Calculated properties

With TASK, we obtain for an In vacancy near the Al₂O₃/As-terminated In₀.₅Ga₀.₅As(001) interface (in In₀.₅Ga₀.₅As, 5.4 Å off interface 2, lower face (001) of In₀.₅Ga₀.₅As terminated by As against Al₂O₃, bonded to 4 As) (remark: one site in one model; the defect moves or rebonds away from this site; the same calculation in HSE06 missed its lab check) a Fermi level position above the In₀.₅Ga₀.₅As VBM where the stable charge state changes between +1 and -1 of 0.11 eV.